First-principles data

| compound | symmetry | case | functional | remark | ω_max(Γ) [cm-1] |
|---|---|---|---|---|---|
| ZrTiTaN3 | P3m1 | - | PET-OMat-S (machine-learned potential) | without LO-TO splitting | 538 |
| NbC | Fm-3m | on the lattice of VC | DFT-PBEsol | without LO-TO splitting | 790 |
| Ge1 Si4 Sn1 | Imm2, #44 | - | DFT-PBEsol | without LO-TO splitting | 458 |
| Co1 Ge1 Si1 | F-43m, #216 | - | SevenNet-0 (machine-learned potential) | without LO-TO splitting | 266 |